Relaxed structures from a DFT study of a Ga vacancy near the interface of Al2SiO5 on GaN(0001)

They can include metastable forms and reference structures, such as a clean host or a free molecule. Learned potentials proposed many of the starting structures, and made any amorphous part.

A periodic cell (Al30Ga74H4N75O76Si15, charge +2, net moment 1 μB), relaxed in r2SCAN:
274
Lattice="11.4785 0 0 -0.4415 11.47 0 0.5053 -0.5656 23.5528" pbc="T T T"
N 3.583 0.921 0.029
N 0.99 10.136 0.037
N 0.463 1.664 0.06
N 2.689 3.966 0.081
N 8.065 5.555 0.094
N 10.278 7.848 0.064
N 7.234 8.607 0.059
N 9.377 10.869 0.082
Ga 8.452 0.719 0.495
Ga 5.379 1.486 0.492
Ga 7.566 3.731 0.545
Ga 3.63 7.534 0.525
Ga 10.681 3.01 0.631
Ga 4.498 4.514 0.573
Ga 1.404 5.297 0.607
Ga 9.876 6.003 0.592
Ga 6.69 6.829 0.626
Ga 0.58 8.333 0.647
Ga 5.841 9.834 0.557
Ga 2.811 10.551 0.578
Ga 2.238 2.191 0.671
Ga 8.936 9.079 0.722
Ga -0.335 11.377 0.708
N 8.463 0.682 2.485
N 5.389 1.44 2.483
N 7.593 3.738 2.522
N 3.609 7.559 2.54
N 5.837 9.878 2.534
N 2.284 2.187 2.606
N 10.683 2.98 2.588
N 4.501 4.496 2.561
N 1.417 5.296 2.573
N 9.824 6.04 2.565
N 6.715 6.81 2.594
N 0.557 8.331 2.591
N 8.942 9.096 2.646
N 2.749 10.613 2.554
N -0.353 11.373 2.634
Ga 5.828 3.223 3.138
Ga 6.709 0.182 3.157
Ga 3.634 0.919 3.173
Ga 0.517 1.697 3.225
Ga 8.908 2.461 3.154
Ga 2.731 3.993 3.158
Ga 11.136 4.766 3.195
Ga 8.048 5.526 3.154
Ga 4.937 6.289 3.151
Ga 1.876 7.059 3.218
Ga 10.271 7.815 3.22
Ga 7.149 8.598 3.191
Ga 4.071 9.339 3.163
Ga 0.997 10.112 3.226
Ga 9.344 10.895 3.212
N 6.711 0.176 5.134
N 3.62 0.926 5.148
N 8.919 2.457 5.125
N 5.831 3.225 5.124
N 2.716 3.981 5.136
N 8.054 5.527 5.128
N 4.94 6.285 5.145
N 4.061 9.348 5.149
N 0.522 1.69 5.183
N 11.14 4.758 5.157
N 1.864 7.058 5.186
N 10.265 7.831 5.184
N 7.146 8.599 5.16
N 0.981 10.118 5.189
N 9.351 10.889 5.168
Ga 5.38 1.44 5.74
Ga 7.61 3.741 5.716
Ga 4.48 4.49 5.685
Ga 6.72 6.8 5.714
Ga 11.558 -0.093 5.808
Ga 8.473 0.686 5.779
Ga 2.29 2.197 5.766
Ga 10.681 2.977 5.766
Ga 1.42 5.27 5.775
Ga 9.822 6.038 5.757
Ga 3.631 7.572 5.773
Ga 0.553 8.34 5.822
Ga 8.917 9.101 5.778
Ga 5.815 9.867 5.78
Ga 2.745 10.618 5.808
N 8.475 0.687 7.746
N 5.365 1.464 7.716
N 10.682 2.984 7.728
N 7.611 3.749 7.699
N 4.445 4.469 7.693
N 9.836 6.04 7.714
N 6.717 6.79 7.699
N 8.907 9.092 7.748
N 11.538 -0.101 7.781
N 2.273 2.183 7.755
N 1.429 5.273 7.756
N 3.656 7.544 7.768
N 0.578 8.347 7.796
N 5.797 9.876 7.757
N 2.744 10.618 7.791
Ga 5.832 3.249 8.178
Ga 4.964 6.233 8.192
Ga 6.697 0.204 8.341
Ga 8.931 2.468 8.346
Ga 2.69 3.961 8.348
Ga 8.071 5.543 8.287
Ga 10.263 7.83 8.333
Ga 7.127 8.588 8.331
Ga 3.619 0.934 8.396
Ga 0.487 1.686 8.379
Ga 11.14 4.756 8.36
Ga 1.898 7.046 8.414
Ga 4.048 9.323 8.437
Ga 0.973 10.152 8.443
Ga 9.328 10.866 8.417
N 5.773 3.452 10.212
N 8.108 5.579 10.235
N 5.148 5.705 10.245
N 6.651 0.3 10.273
N 0.48 1.709 10.332
N 8.938 2.484 10.32
N 11.179 4.761 10.317
N 10.267 7.837 10.276
N 7.055 8.584 10.28
N 3.592 1.044 10.367
N 1.915 7.009 10.361
N 4.004 9.328 10.408
N 0.951 10.201 10.445
N 9.269 10.863 10.415
N 5.284 4.57 10.667
Ga 2.239 2.421 10.844
Ga 7.784 3.848 10.918
Ga 9.893 6.069 10.88
Ga 0.52 8.347 10.885
Ga 5.779 9.926 10.919
Ga 11.467 -0.037 11.05
Ga 8.401 0.714 10.988
Ga 5.332 1.486 11.005
Ga 10.707 3.008 10.987
Ga 1.496 5.206 10.995
Ga 6.89 6.849 10.987
Ga 8.876 9.043 11.004
Ga 2.735 10.715 11.109
Ga 3.296 7.851 11.439
H 8.843 8.506 12.436
O 1.006 8.277 12.635
O 6.023 10.404 12.605
O 2.183 2.118 12.678
O 7.577 3.848 12.714
O 9.784 5.688 12.709
O 6.808 6.405 12.706
O 8.34 1.109 12.836
O 5.45 1.889 12.788
O 3.274 10.326 12.83
O 11.08 0.386 12.893
O 11.069 3.164 12.879
O 1.196 5.436 12.886
O 3.579 7.11 13.024
O 3.976 4.113 13.119
Al 7.101 2.274 13.437
Al 0.61 1.791 13.515
Al 11.125 4.83 13.521
Al 3.802 2.337 13.617
Al 8.198 5.449 13.573
Al 9.508 0.201 13.89
Al 2.25 6.452 13.944
O 8.174 10.086 13.962
Si 0.587 8.768 14.115
Si 6.485 10.093 14.089
Al 6.32 7.034 14.339
Si 2.867 10.767 14.339
O 10.511 8.774 14.358
O 3.435 0.868 14.491
O 1.345 10.147 14.45
Si 4.312 4.658 14.593
O 8.11 7.029 14.634
O 5.942 8.665 14.584
Al 8.868 8.623 14.833
O 8.824 4.463 14.884
O 5.589 5.56 14.891
O 1.182 7.475 15.001
O 7.122 2.435 15.098
O 6.535 -0.266 15.156
O 0.823 1.778 15.181
O 4.164 3.16 15.305
O 11.221 5.246 15.286
O 2.998 5.444 15.266
O 9.743 0.796 15.452
O 3.585 10.306 15.8
Si 9.799 4.757 16.073
Al 0.12 6.77 16.42
O 8.643 9.286 16.373
Al 5.666 -0.396 16.65
Al 1.136 0.948 16.608
Si 6.73 2.448 16.608
O 5.403 1.484 16.909
Al 3.784 2.386 16.896
O 10.121 3.402 16.941
O 0.799 10.68 16.874
Al 9.541 1.345 17.029
O 9.708 6.13 16.97
O 1.72 3.535 17.127
Al 2.758 5.019 17.109
O 6.614 3.902 17.246
O 11.169 8.237 17.25
O 2.772 1.01 17.306
Al 2.684 10.653 17.359
O 7.844 1.636 17.544
O 1.451 6.222 17.453
O 6.703 6.804 17.722
O 6.555 10.13 17.74
O 3.887 6.599 17.752
Si 8.172 9.713 17.805
O 11.326 1.413 17.926
Al 11.682 3.272 17.86
O 4.02 3.877 17.876
Si 0.404 9.472 17.903
O 2.029 9.075 18.139
O 9.397 -0.274 18.216
Al 8.424 6.743 18.227
O 4.233 10.78 18.19
Si 5.33 6.912 18.546
Al 2.415 7.364 18.469
Al 5.608 4.101 18.649
O 8.475 8.455 18.785
Al 5.465 10.075 19.219
O 11.25 10.17 19.181
Al 10.769 0.128 19.272
O 11.295 4.127 19.329
O 8.787 5.323 19.284
O 4.981 8.318 19.297
Al 7.549 1.71 19.398
O 9.149 2.559 19.514
O 5.432 5.608 19.58
O 6.217 2.804 19.659
Si 9.698 4.115 19.748
O 7.107 0.053 19.938
O 2.058 6.992 20.067
O 10.673 0.892 20.914
O 5.351 10.038 21.09
O 1.734 -0.37 21.292
O 1.406 2.565 21.293
O 2.322 4.729 21.288
O 9.379 7.303 21.301
O 7.638 1.912 21.373
O 4.602 2.602 21.42
O 10.039 3.838 21.372
O 6.356 7.499 21.364
O 2.932 9.057 21.365
O 8.045 9.859 21.351
Si 6.233 2.913 21.527
Al 0.435 4.235 21.505
O 6.697 4.457 21.52
Al 5.679 5.871 21.516
O 0.272 6.029 21.471
Si 2.42 6.354 21.495
O 4.054 6.678 21.506
Al 4.61 8.441 21.518
O 0.222 8.656 21.454
Si 6.759 10.81 21.48
Al 9.414 2.13 21.55
Al 7.929 8.143 21.71
Al 0.825 0.992 21.757
Al 3.039 3.206 21.779
Si 1.515 9.595 21.807
Si 10.867 7.321 21.854
H 4.043 0.356 22.56
H 8.533 4.996 22.627
H 9.885 10.225 22.615
N 7.175 -0.35 23.264
N 9.457 1.925 23.445
N 6.306 2.685 23.434
N 2.311 6.522 23.37
N 11.687 4.168 23.493
N 5.471 5.714 23.542
N 4.625 8.736 23.498

A periodic cell (Al30Ga74H4N75O76Si15, charge +3), relaxed in r2SCAN:
274
Lattice="11.4785 0 0 -0.4415 11.47 0 0.5053 -0.5656 23.5528" pbc="T T T"
N 3.599 0.914 0.021
N 0.475 1.657 0.049
N 4.98 6.273 -0.002
N 1 10.132 0.026
N 2.703 3.959 0.079
N 8.075 5.546 0.1
N 10.286 7.842 0.052
N 7.248 8.599 0.062
N 9.391 10.864 0.077
Ga 8.468 0.712 0.488
Ga 5.394 1.476 0.488
Ga 7.579 3.721 0.546
Ga 3.642 7.53 0.515
Ga 5.855 9.83 0.547
Ga 10.697 3.001 0.623
Ga 4.51 4.506 0.573
Ga 1.414 5.287 0.596
Ga 9.892 5.996 0.577
Ga 6.704 6.823 0.625
Ga 0.588 8.33 0.631
Ga 2.821 10.544 0.56
Ga 2.251 2.181 0.658
Ga 8.953 9.075 0.714
Ga -0.32 11.373 0.7
N 8.485 0.671 2.483
N 5.408 1.426 2.488
N 7.613 3.722 2.531
N 3.627 7.551 2.541
N 5.856 9.868 2.526
N 2.763 10.604 2.539
N 2.302 2.174 2.593
N 10.705 2.966 2.583
N 4.52 4.484 2.578
N 1.433 5.282 2.562
N 9.844 6.029 2.555
N 6.734 6.799 2.604
N 0.57 8.324 2.576
N 8.961 9.088 2.64
N -0.333 11.365 2.629
Ga 6.734 0.167 3.146
Ga 8.936 2.444 3.146
Ga 5.849 3.205 3.131
Ga 2.739 3.975 3.146
Ga 8.075 5.513 3.137
Ga 4.954 6.283 3.139
Ga 4.088 9.338 3.141
Ga 3.645 0.905 3.159
Ga 0.541 1.686 3.223
Ga 11.154 4.752 3.185
Ga 1.883 7.047 3.192
Ga 10.288 7.803 3.206
Ga 7.171 8.595 3.174
Ga 1.015 10.102 3.213
Ga 9.368 10.886 3.205
N 6.745 0.15 5.131
N 3.637 0.906 5.136
N 8.956 2.435 5.13
N 2.728 3.957 5.124
N 11.161 4.738 5.147
N 8.086 5.507 5.123
N 4.083 9.353 5.131
N 0.558 1.676 5.184
N 5.861 3.197 5.154
N 4.962 6.282 5.174
N 1.867 7.043 5.154
N 10.281 7.814 5.173
N 7.175 8.591 5.152
N 1.003 10.104 5.182
N 9.379 10.877 5.165
Ga 4.48 4.466 5.633
Ga 5.394 1.383 5.706
Ga 7.66 3.723 5.684
Ga 6.774 6.795 5.669
Ga 3.612 7.591 5.71
Ga 11.586 -0.102 5.801
Ga 8.503 0.666 5.779
Ga 2.324 2.175 5.796
Ga 10.723 2.959 5.769
Ga 1.44 5.254 5.769
Ga 9.858 6.02 5.75
Ga 0.567 8.326 5.802
Ga 8.948 9.092 5.765
Ga 5.837 9.846 5.772
Ga 2.761 10.608 5.808
N 5.39 1.415 7.713
N 10.731 2.959 7.738
N 7.645 3.717 7.724
N 4.497 4.467 7.68
N 1.462 5.26 7.72
N 9.858 6.011 7.712
N 6.76 6.776 7.695
N 3.639 7.556 7.72
N 8.936 9.077 7.741
N 11.568 -0.11 7.776
N 8.502 0.667 7.753
N 2.346 2.159 7.771
N 0.589 8.328 7.774
N 5.821 9.845 7.758
N 2.77 10.597 7.797
Ga 5.853 3.205 7.909
Ga 4.97 6.268 7.879
Ga 6.728 0.177 8.347
Ga 8.986 2.437 8.347
Ga 8.1 5.514 8.278
Ga 10.286 7.807 8.315
Ga 7.166 8.575 8.312
Ga 0.564 1.669 8.387
Ga 2.731 3.961 8.417
Ga 11.194 4.74 8.356
Ga 1.897 7.019 8.391
Ga 4.065 9.303 8.43
Ga 0.988 10.126 8.421
Ga 9.366 10.849 8.41
Ga 3.665 0.898 8.457
N 8.13 5.537 10.227
N 6.722 0.182 10.262
N 0.563 1.645 10.347
N 9.016 2.447 10.325
N 2.694 3.95 10.305
N 11.209 4.749 10.319
N 1.901 7.03 10.338
N 10.281 7.809 10.263
N 7.128 8.524 10.276
N 3.69 0.844 10.442
N 4.049 9.248 10.419
N 0.928 10.151 10.422
N 9.301 10.834 10.418
N 4.974 5.813 10.641
N 4.897 4.702 10.723
Ga 2.373 2.215 10.927
Ga 9.947 6.052 10.873
Ga 0.528 8.317 10.88
Ga 5.854 9.795 10.874
Ga 8.438 0.689 10.976
Ga 10.84 2.978 10.978
Ga 8.042 3.858 11.02
Ga 1.532 5.24 11.014
Ga 6.999 6.825 11.013
Ga 8.939 9.023 11.005
Ga 11.485 -0.063 11.055
Ga 2.681 10.569 11.095
Ga 5.339 0.769 11.45
Ga 3.316 7.767 11.398
H 8.852 8.44 12.423
O 5.87 10.614 12.529
O 1.008 8.316 12.636
O 7.555 3.875 12.727
O 9.769 5.666 12.707
O 6.804 6.388 12.713
O 8.314 1.143 12.815
O 5.445 1.933 12.822
O 2.199 2.076 12.759
O 3.288 10.484 12.839
O 11.064 0.393 12.888
O 11.092 3.162 12.885
O 1.186 5.471 12.897
O 3.56 7.113 13.025
O 3.989 4.147 13.177
Al 0.608 1.776 13.546
Al 7.096 2.308 13.456
Al 11.139 4.83 13.521
Al 8.197 5.503 13.616
Al 3.791 2.39 13.685
O 8.092 10.129 13.839
Al 9.488 0.228 13.865
Al 2.223 6.486 13.964
Si 6.412 10.177 14.007
Si 0.567 8.819 14.107
Al 6.289 7.08 14.316
O 5.859 8.715 14.334
O 10.482 8.894 14.3
O 1.35 10.19 14.435
Si 2.864 10.828 14.377
O 3.485 0.919 14.598
Si 4.301 4.71 14.645
O 8.08 7.102 14.621
Al 8.841 8.7 14.771
O 8.771 4.503 14.919
O 5.57 5.632 14.925
O 1.125 7.511 14.998
O 6.479 -0.25 15.133
O 7.11 2.454 15.113
O 0.796 1.764 15.212
O 11.2 5.249 15.281
O 2.975 5.492 15.294
O 9.688 0.818 15.428
O 4.159 3.219 15.368
O 3.57 10.308 15.822
Si 9.787 4.766 16.083
O 8.58 9.387 16.289
Al 0.095 6.785 16.434
Al 1.136 0.961 16.645
Si 6.713 2.468 16.624
Al 5.643 -0.376 16.66
O 5.393 1.495 16.924
Al 3.77 2.396 16.934
O 10.108 3.407 16.938
O 0.798 10.689 16.876
Al 9.529 1.358 17.016
O 9.708 6.143 16.973
O 1.701 3.546 17.128
Al 2.738 5.029 17.138
O 11.134 8.27 17.222
O 6.581 3.92 17.254
O 2.761 1.02 17.357
Al 2.671 10.66 17.391
O 7.835 1.657 17.546
O 1.43 6.243 17.465
O 6.692 6.82 17.721
O 6.533 10.149 17.72
O 3.876 6.606 17.77
Si 8.155 9.745 17.758
O 11.31 1.424 17.93
Al 11.666 3.279 17.866
O 3.99 3.882 17.928
Si 0.383 9.483 17.902
O 9.386 -0.255 18.188
Al 8.414 6.753 18.225
O 2.005 9.079 18.154
O 4.223 10.788 18.208
Al 2.405 7.375 18.483
Si 5.324 6.918 18.555
Al 5.591 4.104 18.671
O 8.487 8.479 18.711
Al 5.466 10.086 19.223
O 11.226 10.178 19.178
Al 10.747 0.136 19.269
O 11.285 4.136 19.333
O 8.778 5.332 19.28
O 4.985 8.327 19.308
Al 7.55 1.712 19.4
O 9.144 2.567 19.519
O 5.438 5.616 19.59
O 6.218 2.804 19.666
Si 9.687 4.125 19.756
O 7.122 0.047 19.929
O 2.066 6.992 20.081
O 10.669 0.895 20.912
O 5.361 10.046 21.095
O 1.737 -0.374 21.277
O 1.41 2.563 21.284
O 2.333 4.724 21.287
O 9.387 7.31 21.283
O 8.056 9.855 21.346
O 7.638 1.899 21.378
O 4.61 2.589 21.428
O 10.032 3.842 21.377
O 6.369 7.498 21.364
O 0.233 8.651 21.443
O 2.946 9.062 21.359
Si 6.238 2.906 21.53
Al 0.439 4.23 21.493
O 6.704 4.45 21.525
Al 5.693 5.87 21.519
O 0.27 6.02 21.464
Si 2.438 6.347 21.5
O 4.069 6.676 21.514
Al 4.623 8.442 21.508
Si 6.773 10.811 21.477
Al 9.416 2.131 21.55
Al 0.83 0.987 21.744
Al 7.94 8.142 21.715
Al 3.045 3.199 21.774
Si 10.875 7.318 21.84
Si 1.525 9.592 21.794
H 4.066 0.353 22.552
H 8.537 4.983 22.632
H 9.901 10.22 22.61
N 7.192 -0.356 23.265
N 9.467 1.92 23.446
N 6.318 2.678 23.443
N 2.321 6.515 23.369
N 11.698 4.159 23.485
N 4.639 8.73 23.493

A periodic cell (Al30Ga74H4N75O76Si15, charge +3), relaxed in r2SCAN:
274
Lattice="11.4785 0 0 -0.4415 11.47 0 0.5053 -0.5656 23.5528" pbc="T T T"
N 3.585 0.918 0.033
N 4.965 6.276 0
N 0.988 10.133 0.038
N 0.462 1.661 0.062
N 2.689 3.962 0.087
N 8.063 5.549 0.104
N 10.275 7.844 0.064
N 7.234 8.6 0.068
N 9.378 10.866 0.086
Ga 8.455 0.715 0.494
Ga 5.381 1.481 0.493
Ga 3.629 7.531 0.522
Ga 10.682 3.005 0.632
Ga 7.566 3.725 0.551
Ga 4.497 4.509 0.578
Ga 1.404 5.291 0.607
Ga 9.877 5.998 0.59
Ga 6.689 6.823 0.631
Ga 0.579 8.33 0.644
Ga 5.842 9.832 0.555
Ga 2.81 10.548 0.572
Ga 2.238 2.186 0.671
Ga 8.938 9.076 0.723
Ga -0.333 11.375 0.709
N 8.469 0.675 2.489
N 5.393 1.432 2.494
N 7.596 3.727 2.535
N 3.612 7.552 2.548
N 5.842 9.87 2.537
N 2.289 2.178 2.609
N 10.689 2.969 2.595
N 4.505 4.486 2.577
N 1.421 5.284 2.577
N 9.829 6.03 2.569
N 6.719 6.801 2.606
N 0.559 8.324 2.591
N 8.946 9.089 2.649
N 2.751 10.607 2.553
N -0.347 11.367 2.639
Ga 5.832 3.212 3.142
Ga 4.94 6.282 3.15
Ga 6.716 0.172 3.154
Ga 3.635 0.909 3.171
Ga 0.525 1.688 3.229
Ga 8.915 2.45 3.154
Ga 2.732 3.981 3.159
Ga 11.141 4.755 3.194
Ga 8.055 5.515 3.151
Ga 1.874 7.048 3.208
Ga 10.275 7.805 3.215
Ga 7.155 8.592 3.185
Ga 4.074 9.336 3.153
Ga 1.002 10.104 3.223
Ga 9.35 10.888 3.21
N 6.723 0.16 5.14
N 8.931 2.442 5.136
N 2.724 3.961 5.148
N 8.064 5.51 5.137
N 4.067 9.347 5.144
N 3.625 0.911 5.154
N 0.54 1.678 5.196
N 5.838 3.209 5.153
N 11.149 4.741 5.162
N 4.946 6.277 5.167
N 1.861 7.039 5.179
N 10.27 7.816 5.183
N 7.157 8.588 5.163
N 0.99 10.104 5.193
N 9.362 10.878 5.171
Ga 5.383 1.409 5.729
Ga 7.626 3.726 5.709
Ga 4.478 4.478 5.676
Ga 6.74 6.792 5.698
Ga 3.617 7.576 5.737
Ga 11.569 -0.105 5.805
Ga 8.484 0.67 5.78
Ga 2.307 2.179 5.789
Ga 10.695 2.96 5.769
Ga 1.428 5.251 5.776
Ga 9.836 6.023 5.752
Ga 0.556 8.325 5.81
Ga 8.931 9.091 5.769
Ga 5.822 9.85 5.774
Ga 2.751 10.608 5.813
N 5.372 1.431 7.727
N 10.7 2.959 7.736
N 7.615 3.726 7.727
N 4.463 4.47 7.733
N 9.847 6.016 7.714
N 6.732 6.777 7.707
N 3.631 7.553 7.739
N 8.925 9.077 7.746
N 11.554 -0.116 7.782
N 8.487 0.668 7.753
N 2.313 2.158 7.793
N 1.446 5.244 7.759
N 0.583 8.324 7.787
N 5.807 9.851 7.758
N 2.755 10.603 7.806
Ga 5.833 3.21 8.067
Ga 4.951 6.272 8.062
Ga 6.711 0.181 8.341
Ga 8.951 2.443 8.35
Ga 8.086 5.524 8.285
Ga 10.275 7.808 8.325
Ga 7.152 8.58 8.314
Ga 0.516 1.665 8.384
Ga 2.7 3.941 8.402
Ga 11.155 4.733 8.357
Ga 1.891 7.022 8.4
Ga 4.055 9.308 8.431
Ga 0.977 10.124 8.43
Ga 9.348 10.85 8.413
Ga 3.653 0.899 8.457
N 8.142 5.555 10.232
N 6.706 0.199 10.257
N 0.531 1.68 10.341
N 8.966 2.462 10.323
N 11.203 4.73 10.318
N 1.919 6.974 10.349
N 10.29 7.806 10.27
N 7.129 8.562 10.277
N 3.65 0.921 10.443
N 5.721 3.674 10.368
N 5.324 4.772 10.437
N 5.037 5.911 10.362
N 4.036 9.261 10.417
N 0.932 10.147 10.433
N 9.302 10.848 10.419
Ga 2.311 2.34 10.868
Ga 9.933 6.047 10.884
Ga 0.537 8.3 10.892
Ga 5.839 9.819 10.889
Ga 8.428 0.696 10.978
Ga 10.755 2.976 10.99
Ga 7.885 3.847 10.968
Ga 1.514 5.175 10.998
Ga 6.994 6.855 10.995
Ga 8.943 9.033 11.006
Ga 11.489 -0.055 11.056
Ga 2.682 10.597 11.103
Ga 5.335 0.865 11.39
Ga 3.347 7.743 11.387
H 8.854 8.446 12.42
O 5.879 10.625 12.534
O 1 8.275 12.647
O 2.19 2.153 12.704
O 7.603 3.868 12.737
O 9.785 5.691 12.716
O 6.79 6.367 12.684
O 8.332 1.136 12.819
O 5.465 1.929 12.835
O 3.28 10.434 12.833
O 11.08 0.399 12.884
O 11.067 3.164 12.883
O 1.193 5.441 12.879
O 3.565 7.112 13.024
O 4.006 4.156 13.112
Al 0.611 1.797 13.526
Al 7.125 2.311 13.462
Al 11.132 4.83 13.525
Al 3.798 2.397 13.647
Al 8.199 5.488 13.595
O 8.098 10.126 13.843
Al 9.501 0.219 13.869
Al 2.208 6.499 13.942
Si 6.416 10.175 14.003
Si 0.555 8.81 14.109
Al 6.283 7.072 14.282
O 5.863 8.711 14.322
O 10.472 8.893 14.3
O 1.338 10.181 14.427
Si 2.852 10.819 14.356
O 3.441 0.919 14.523
Si 4.291 4.718 14.593
O 8.071 7.095 14.596
Al 8.83 8.689 14.77
O 8.778 4.512 14.918
O 5.562 5.627 14.9
O 1.116 7.506 14.999
O 6.49 -0.257 15.137
O 7.143 2.443 15.12
O 0.806 1.78 15.19
O 4.149 3.22 15.314
O 11.207 5.248 15.283
O 2.965 5.487 15.258
O 9.71 0.805 15.435
O 3.565 10.331 15.805
Si 9.789 4.77 16.083
O 8.57 9.367 16.293
Al 0.09 6.788 16.438
Al 1.13 0.969 16.626
Si 6.723 2.469 16.623
Al 5.648 -0.369 16.657
O 5.389 1.506 16.9
Al 3.768 2.411 16.898
O 10.107 3.41 16.939
O 0.797 10.699 16.87
Al 9.527 1.351 17.019
O 9.712 6.149 16.972
O 1.701 3.555 17.119
Al 2.74 5.041 17.113
O 11.136 8.278 17.223
O 2.764 1.033 17.321
O 6.595 3.921 17.253
Al 2.671 10.673 17.375
O 1.433 6.249 17.456
O 7.832 1.649 17.553
O 6.693 6.819 17.724
O 6.534 10.153 17.726
O 3.875 6.613 17.753
Si 8.154 9.74 17.761
O 11.313 1.428 17.925
Al 11.669 3.285 17.863
O 4 3.895 17.886
Si 0.388 9.492 17.898
O 2.011 9.088 18.141
O 9.392 -0.26 18.187
Al 8.414 6.755 18.225
O 4.222 10.798 18.198
Si 5.319 6.921 18.549
Al 2.407 7.381 18.477
Al 5.589 4.109 18.66
O 8.487 8.479 18.719
Al 5.458 10.087 19.221
O 11.239 10.188 19.178
Al 10.75 0.14 19.269
O 11.285 4.138 19.332
O 8.779 5.334 19.28
O 4.975 8.33 19.299
Al 7.542 1.718 19.407
O 9.14 2.57 19.521
O 5.422 5.618 19.585
O 6.205 2.807 19.662
Si 9.688 4.127 19.754
O 7.116 0.052 19.938
O 2.059 6.995 20.073
O 10.663 0.898 20.914
O 5.348 10.045 21.093
O 1.729 -0.369 21.293
O 1.399 2.566 21.296
O 2.322 4.727 21.292
O 9.377 7.304 21.295
O 7.63 1.914 21.378
O 4.598 2.595 21.43
O 10.031 3.847 21.377
O 6.353 7.501 21.367
O 2.931 9.062 21.367
O 8.043 9.851 21.353
Si 6.226 2.913 21.532
Al 0.432 4.234 21.505
O 6.689 4.457 21.524
Al 5.674 5.873 21.519
O 0.275 6.03 21.475
Si 2.417 6.353 21.499
O 4.051 6.68 21.516
Al 4.608 8.445 21.517
O 0.219 8.657 21.453
Si 6.762 10.807 21.48
Al 9.408 2.137 21.552
Al 7.927 8.138 21.721
Al 0.819 0.991 21.755
Al 3.035 3.203 21.782
Si 1.512 9.596 21.806
Si 10.865 7.321 21.852
H 4.047 0.355 22.563
H 8.528 4.988 22.636
H 9.889 10.221 22.619
N 7.178 -0.354 23.268
N 9.456 1.924 23.45
N 6.305 2.683 23.444
N 2.31 6.517 23.376
N 11.686 4.164 23.497
N 4.626 8.734 23.501
